Simulation summary

As3Sb3Se4Te5, ultrathin sheet by r2SCAN+rVV10 => calculated energy band gap 0.74 eV
orthorhombic osmium diboride (100) surface [Pmmn], slab thickness = 8.6 Å by PBEsol => vacuum work function 5.18 eV
MgCo2O4 [Fd-3m] by PBE => theoretical density 5.035 g/cm3, mean nearest-neighbor separation 1.936 angstrom, length of lattice vector a 8.163 angstrom, average distance between Mg and its 4 nearest neighbours 1.971 angstrom [observed: a = 8.13 Å (H1_1 (spinel type), diffraction)]
monoclinic KO3Cl [P21/m], (010) surface, 14.0 Å film by HSE06@PBE => ionisation energy 7.78 eV
nickeline (nickel monoarsenide) [P6_3/mmc] by PBE => electronic density of states near the Fermi level (within about 0.4 eV) 0.567 states/eV per atom
WVO4 (010) surface [Cmmm], slab thickness = 6.7 Å by PET-OMAD-S (machine-learned potential) => specific surface energy 0.90 J/m^2
YAgTe2 (100) surface [P-42_1m], slab thickness = 13.8 Å by HSE06@PBE => ionisation energy 5.74 eV
Mo3InTe3 [P6_3/m] by HSEsol => calculated energy band gap 0.00 eV [observed: band gap = 0 eV (a metal, no gap)]
lautite (CuAsS), (001) facet, slab thickness = 10.7 Å by PBEsol => specific surface energy 1.06 J/m^2
GaAl4Sb5 [Imm2] by PBE+D3 => calculated minimum direct band gap 1.061 eV [observed: Al0.8Ga0.2Sb (alloy, F-43m): band gap = 1.49 eV (300 K, cast ingot, p-type 8.6e17 to 2.8e18 cm-3, optical)]
WMo2 (010) surface [Fmmm], slab thickness = 8.9 Å by PBEsol => specific surface energy 3.28 J/m^2
YMn6Sn2Si2Ge2 [P6/mmm] by PBE => theoretical density 7.191 g/cm3, mean nearest-neighbor separation 2.599 angstrom, length of lattice vector a 5.195 angstrom, lattice constant c 8.472 angstrom, average distance between Sn and its 8 nearest neighbours 2.758 angstrom, average distance between Si and its 8 nearest neighbours 2.749 angstrom
InGaAlN3 [P21] by PBEsol => mean atomic volume 12.2 Å³/atom
Pt3PdBi8 [R-3] by PBEsol => electronic density of states near the Fermi level (within about 0.4 eV) 0.431 states/eV per atom
ordered Sn0.25Ge1.75C [P3m1], point defect P_C (site 3 of 4), doped with 8.33% phosphorus by PBEsol (remark: doubtful) => lattice constant c 17.80 angstrom
chalcopyrite silver indium ditelluride (110) surface, slab thickness = 9.1 Å by PBE => ionisation energy 5.19 eV